Calculated properties

r²SCAN run on orthorhombic Mn2B [Fddd, orthorhombic], (101) surface finished: specific surface energy = 2.57 J m-2